Calculations on NiAgCu₃ (space group #160) with PET-OMat-S (machine-learned potential) yield a shear modulus (Hill average) of 47.76 GPa, a Young's modulus (Hill average) of 128.5 GPa, an elastic constant C11 of 222.3 GPa, an elastic constant C12 of 106.9 GPa, an elastic constant C13 of 88.80 GPa and an elastic constant C33 of 229.7 GPa.
Calculations on MgLaPdAg (space group #160) with PET-OMAD-S (machine-learned potential) yield a shear modulus (Hill average) of 20.75 GPa, a Young's modulus (Hill average) of 55.64 GPa, an elastic constant C11 of 91.94 GPa, an elastic constant C12 of 54.12 GPa, an elastic constant C13 of 38.49 GPa and an elastic constant C33 of 82.06 GPa.
With MACE-MPA-0 (machine-learned potential), we obtain for Hf3UN4 (space group Pm-3m) a shear modulus (Hill average) of 100.5 GPa, a Young's modulus (Hill average) of 266.2 GPa, a highest zone-centre vibration of the computed cell of 437.2 cm⁻¹, an energy of mixing from UN and HfN in the Fm-3m structure of 13.44 meV/atom, a Poisson's ratio (Hill average) of 0.324 and a longitudinal speed of sound in a polycrystal of 5.270 km/s.
Calculations on VPd2NiGe2 (space group P-4m2) with MACE-MPA-0 (machine-learned potential) (remark: doubtful: the cell is unstable against strain in DFT) yield a shear modulus (Hill average) of 26.04 GPa, a Young's modulus (Hill average) of 73.38 GPa, an elastic constant C11 of 161.2 GPa, an elastic constant C12 of 126.5 GPa, an elastic constant C13 of 104.3 GPa and an elastic constant C33 of 217.7 GPa.
Calculations on Zn₆S₂TeSe₃ (space group #1) with Stillinger-Weber (force field) yield a shear modulus (Hill average) of 33.48 GPa, a Young's modulus (Hill average) of 87.83 GPa, a highest zone-centre vibration of the computed cell of 433.6 cm⁻¹, an energy of mixing from Zn3SSe2 and Zn3STe2 in the Cc structure of 11.04 meV/atom, a Poisson's ratio (Hill average) of 0.311 and a longitudinal speed of sound in a polycrystal of 4.956 km/s.
Calculations on zircon-type ScVO₄ with HSE yield a shear modulus (Hill average) of 47.43 GPa, a Young's modulus (Hill average) of 129.8 GPa, an elastic constant C11 of 272.9 GPa, an elastic constant C12 of 84.39 GPa, an elastic constant C13 of 112.3 GPa and an elastic constant C33 of 320.6 GPa.
Calculations on Cs₂KRbTe₆ (space group #8) with PET-OMAD-S (machine-learned potential) yield a shear modulus (Hill average) of 8.16 GPa, a Young's modulus (Hill average) of 20.96 GPa, a highest zone-centre vibration of the computed cell of 155.5 cm⁻¹, an energy of mixing from CsRbTe3 and CsKTe3 in the Cmc21 structure of 0.460 meV/atom, a Poisson's ratio (Hill average) of 0.284 and a longitudinal speed of sound in a polycrystal of 2.384 km/s.
Calculations on KGaS₂ (space group #33) with MACE-MPA-0 (machine-learned potential) yield a shear modulus (Hill average) of 15.22 GPa, a Young's modulus (Hill average) of 38.89 GPa, a highest zone-centre vibration of the computed cell of 371.1 cm⁻¹, a Poisson's ratio (Hill average) of 0.277, a longitudinal speed of sound in a polycrystal of 4.255 km/s and a transverse speed of sound in a polycrystal of 2.362 km/s.